Simulation summary

## SnGe₂O₆ (space group No. 150)
r2SCAN meta-GGA results
bulk modulus: 235 GPa

## ZnAlON (space group Pmc21)
r2SCAN meta-GGA results
bulk modulus: 172 GPa

## FePrN₂ (space group No. 63)
r2SCAN meta-GGA results
bulk modulus: 159 GPa

## VLiO₂ (space group No. 36)
r2SCAN+U results
bulk modulus: 123 GPa

## Zn₃SeS₂ (space group No. 44)
r2SCAN meta-GGA results
bulk modulus: 74 GPa

## VRhO₄ (space group No. 35)
r2SCAN+U results
bulk modulus: 219 GPa

## In₄ZnHg₃Cs₄Te₁₂ (space group No. 15)
r2SCAN meta-GGA results
bulk modulus: 20 GPa

## Zr₃Al₄O₁₂ (space group No. 125)
r2SCAN meta-GGA results
bulk modulus: 181 GPa

## Y2Co2C3 (space group P-4m2)
r2SCAN meta-GGA results
bulk modulus: 140 GPa

## WHo₆O₁₂ (space group No. 148)
r2SCAN meta-GGA results
bulk modulus: 163 GPa

## PdPo (space group P63/mmc)
r2SCAN meta-GGA results
bulk modulus: 97 GPa

## InZn₂NS₂ (space group No. 44)
r2SCAN+rVV10 results
bulk modulus: 97 GPa

## MoO₂F (space group No. 74)
r2SCAN meta-GGA results
bulk modulus: 189 GPa

## Cu₃Bi₄AgO₄Se₄ (space group No. 111)
r2SCAN+rVV10 results
bulk modulus: 89 GPa

## Ni₂Te₃O₈ (space group No. 15)
r2SCAN meta-GGA results
bulk modulus: 58 GPa

## GaAu (space group No. 62)
r2SCAN+rVV10 results
bulk modulus: 110 GPa